Calculated properties

- W(110)/a-Al$_{2}$O$_{3}$/W(110) (+6.2 O/nm²), O atom (bonded to 1 Al at 1.80 Å and 2 W at 2.04 to 2.05 Å; 1.7 Å into the amorphous Al2O3 from the electrode's outer plane) in a stack: PBEsol ΔSCF on r2SCAN geometries (remark: atoms' shifts narrowly missed their lab check; one small model of the interface; the stack has a lower, rebuilt form; the shift's zero is unsure by a few tenths of an eV) core-level O 1s binding-energy shift (relative to the mean line 3 to 5.5 Å from the metal in the amorphous Al2O3) -1.13 eV, initial-state part of the O 1s shift (relative to the mean line 3 to 5.5 Å from the metal in the amorphous Al2O3) 0.20 eV, final-state (screening) part of the O 1s shift (relative to the mean line 3 to 5.5 Å from the metal in the amorphous Al2O3) -1.33 eV